Computed values

At the r²SCAN+rVV10 shifted to the HSE06 gap level, Fr4OsO4 (I4/m) shows an ordinary-ray index of refraction at a wavelength of 589 nm of 2.15 and a refractive index n_c at 589 nm of 2.04.
According to DFT-r2SCAN, PtBiSb (P213) has a platinum 5d density of states at the Fermi energy per eV per platinum atom of 0.080, a bismuth 6s density of states at the Fermi energy per eV per bismuth atom of 0.017, a bismuth 6p density of states at the Fermi energy per eV per bismuth atom of 0.20, an antimony 5s density of states at the Fermi energy per eV per antimony atom of 0.028 and an antimony 5p density of states at the Fermi energy per eV per antimony atom of 0.18.